Calculated properties

## MgNi₂Al(110) surface [P4/mmm, no. 123], 8.1 Å thin film
PBEsol results
E_surf: 1.59 J/m^2

## LaCuPdSb2 [P4/nmm]
vdW-DF3-opt2 results
electronic DOS in a window of about ±0.4 eV centered on the Fermi energy: 0.412 states/eV per atom

## Hf₂Ta₂CN₃(112̄0) surface [P3̄m1, no. 164], 7.7 Å thin film
HSE06 results
calculated bandgap energy: 0.00 eV

## ScAg₂In₄ [P4/mmm, no. 123], Cd incorporated on the In sublattice, on 1 of 16 sublattice sites
r²SCAN-L results
electronic DOS in a window of about ±0.4 eV centered on the Fermi energy: 0.385 states/eV per atom